With PBEsol, we obtain for FeCo3(10-10) surface (P-3m1, #164) (8.5 Å slab) (remark: doubtful) a density of states within about 0.2 eV of the Fermi energy of 1.159 states/eV per atom, a spin polarization near EF of -34.57 % and a largest local spin magnetic moment μ_spin of 2.654 μB.
With PBEsol, we obtain for LaYBC2(100) surface (I4mm, #107) (11.2 Å slab) a density of states within about 0.2 eV of the Fermi energy of 0.483 states/eV per atom.
Calculations on Pt3Pd7(100) surface (C2/m, #12) (20.6 Å slab) with PBEsol yield a density of states within about 0.2 eV of the Fermi energy of 1.979 states/eV per atom.
With LDA, we obtain for a (001) surface slab of LaSn (ca. 13 Å thick) a density of states within about 0.2 eV of the Fermi energy of 0.872 states/eV per atom.
With WC, we obtain for MgZrAl(10-10) surface (P-62m, #189) (13.6 Å slab) a density of states within about 0.2 eV of the Fermi energy of 0.810 states/eV per atom.
Calculations on the (010) surface of Sc2Ru3Al (Cmmm) (19.7 Å film) with vdW-DF3-opt2 yield a density of states within about 0.2 eV of the Fermi energy of 0.942 states/eV per atom.
With r²SCAN+D3(BJ), we obtain for Ti2PdN(11-20) surface (R-3m, #166) (8.8 Å slab) a density of states within about 0.2 eV of the Fermi energy of 0.571 states/eV per atom.
With r²SCAN+SOC, we obtain for HfV3C4 (R-3m) a density of states within about 0.2 eV of the Fermi energy of 0.473 states/eV per atom.